* amorphous SiO₂ with 4.1×10¹⁴ OH/cm², reaction O-H* + MoO2Br2 → O-MoOBr2(OH)*, 1.45 nm² cell: r2SCAN+rVV10 (remark: this method missed its lab check on barriers; one patch of a glass that a learned potential made; the slab has a lower form) activation barrier relative to the adsorbed state 0.59 eV, transition-state energy referenced to the reactants at infinite separation -0.30 eV
* Si(100)-(2×1):I with one I on each dimer atom, etch step (*Si)2(*SiI)SiI + HI(g) → (*Si)2SiI2 + *SiHI (HI breaking the Si-Si dimer bond), 1.18 nm² cell: r2SCAN+rVV10 (remark: this method missed its lab check on barriers; a lower path may exist; includes the strain of a crowded layer) Ea from the adsorbed state 2.36 eV, energy of the TS referenced to the separated reactants 2.13 eV, reverse activation energy from an intermediate 1.01 eV, highest overall barrier between any state and a later state on the energy profile 2.36 eV
* otherwise clean Si(001)-2×1, reaction Cl* + H* → HCl(g) (recombinative desorption) at the two atoms of one dimer (Si-Cl and Ge-H), 2.36 nm² cell: HSE06-D3(BJ)//r2SCAN+rVV10 (remark: r2SCAN+rVV10 missed its lab check on barriers; a lower path may exist; no saddle was found) ΔE‡ 2.42 eV
* amorphous HfO2 with 6.7 OH per nm², reaction O-H* + WF6 → O-WF5* + HF, 1.19 nm² cell: HSE06-D3(BJ)//r2SCAN+rVV10 (remark: r2SCAN+rVV10 missed its lab check on barriers; a higher saddle may lie on the way; a lower path may exist; includes a rearrangement of the surface; one patch of a glass that a learned potential made) activation barrier relative to the adsorbed state 1.05 eV
* amorphous Si₃N₄ film surface with NH₂ and NH site densities of 4.3 and 4.3 nm⁻², respectively, reaction N-H* + MoCl5 → N-MoCl4* + HCl at a full inhibitor layer of 2,2,6,6-tetramethyl-3,5-heptanedione (enol) (bound by Hthd + NH2* → C11H19O2* + NH3; 1.7 per nm²), 1.16 nm² cell: rev-vdW-DF2//r2SCAN+rVV10 (remark: not checked against measurements; a higher saddle may lie on the way; from a constrained structure, not a true saddle; its edge-sharing tetrahedra may be unusually reactive; its electronic state is in doubt; one patch of a glass that a learned potential made; the slab has a lower form) activation barrier relative to the adsorbed state 1.86 eV